AuSb (Cmcm) | DFT (PBEsol) | density of states within about 0.2 eV of the Fermi level: 0.374 states/eV per atom | mean Fermi velocity: 8.260 10⁵ m/s | Drude plasma energy (mean over directions): 5.955 eV | resistivity times mean free path, ρλ (mean over directions): 14.03 10⁻¹⁶ Ω m²
rock-salt ScS (Fm-3m), uniaxial [110] strain of +3.6%, laterally clamped | r2SCAN-L | density of states within about 0.2 eV of the Fermi level: 0.571 states/eV per atom | mean Fermi velocity: 6.650 10⁵ m/s | energy relative to the unstrained cell: 11.71 meV/atom | uniaxial stress, positive in tension: 5.924 GPa
trigonal Ta2TiSiC4 (P3m1) | BEEF-vdW | density of states within about 0.2 eV of the Fermi level: 0.293 states/eV per atom
orthorhombic TiZr2NbN2 (Amm2), with the lattice vectors of HfZr2TiN2 | DFT-LDA | density of states within about 0.2 eV of the Fermi level: 0.482 states/eV per atom
TiVW2 (P4/mmm) | r2SCAN meta-GGA | density of states within about 0.2 eV of the Fermi level: 1.223 states/eV per atom | mean Fermi velocity: 4.412 10⁵ m/s | Drude plasma energy (mean over directions): 7.312 eV | Drude plasma energy (in the basal plane): 7.597 eV | Drude plasma energy (along c): 6.708 eV | resistivity times mean free path, ρλ (mean over directions): 5.020 10⁻¹⁶ Ω m²
orthorhombic Al2CuCo (Cmme), with the lattice vectors of IrCuAl2 | r2SCAN+rVV10 | density of states within about 0.2 eV of the Fermi level: 0.118 states/eV per atom
Sc2B (P-3m1) | HISS | density of states within about 0.2 eV of the Fermi level: 0.534 states/eV per atom | mean Fermi velocity: 3.599 10⁵ m/s
cubic Co4TiSc (F-43m) | PBEsol+SOC | density of states within about 0.2 eV of the Fermi level: 1.123 states/eV per atom
hexagonal Ru2Re (P63/mmc) | DFT-LDA | density of states within about 0.2 eV of the Fermi level: 0.727 states/eV per atom
orthorhombic TaZr2N3 (Immm), with the lattice vectors of Zr2VN3 | AM05 | density of states within about 0.2 eV of the Fermi level: 0.352 states/eV per atom
cubic CoFe2Si (F-43m), with the lattice vectors of Fe2CoGe | revTPSS | density of states within about 0.2 eV of the Fermi level: 0.416 states/eV per atom | mean Fermi velocity: 3.975 10⁵ m/s | spin polarisation near the Fermi level: 44.95 % | largest spin moment on one atom: 2.665 μB
trigonal PtSn2Te6 (P-3m1) | r2SCAN+rVV10 (remark: doubtful) | density of states within about 0.2 eV of the Fermi level: 0.304 states/eV per atom